Au(S2O3)2³⁻ (aq), linear, singlet, ligand bound by 2 S; ligand, in any protonation state: thiosulfate
functional: B3LYP-D4/C-PCM with no outer waters
highest harmonic wavenumber: 1121 cm-1

aqueous [Al(HSO4)(H2O)5]²⁺, octahedral, singlet, ligand bound by 1 sulfuryl O, protonated at sulfuryl O; ligand, in any protonation state: sulfate
functional: B3LYP-D4/C-PCM with no outer waters
highest harmonic wavenumber: 3798 cm-1

aqueous C5H5N, singlet; ligand, in any protonation state: pyridine
functional: B3LYP-D4/C-PCM with no outer waters
highest harmonic wavenumber: 3210 cm-1

[In(H3SiO4)2(H2O)4]⁺(aq), octahedral, singlet, ligand bound by 2 O, protonated at O ×6; ligand, in any protonation state: silicate
functional: B3LYP-D4/C-PCM with no outer waters
highest harmonic wavenumber: 3816 cm-1

CoF5(OH)³⁻ (aq), octahedral, S = 2
functional: B3LYP-D4/C-PCM with no outer waters
remark: a species may have a lower form
highest harmonic wavenumber: 3790 cm-1

aqueous-phase [Mn(C3H4N2)(H2O)5]2+, octahedral, sextet, ligand bound by 1 ring N, protonated at ring N; ligand, in any protonation state: pyrazole
functional: B3LYP-D4/C-PCM with no outer waters
highest harmonic wavenumber: 3831 cm-1

[MoO3F(OH)]2− in water, distorted trigonal bipyramidal, singlet
functional: B3LYP-D4/C-PCM with no outer waters
highest harmonic wavenumber: 3755 cm-1

[Sb(HPO4)(OH)2(H2O)]⁻(aq), seesaw, singlet, ligand bound by 1 phosphoryl O, protonated at phosphoryl O; ligand, in any protonation state: phosphate
functional: B3LYP-D4/C-PCM with no outer waters
highest harmonic wavenumber: 3828 cm-1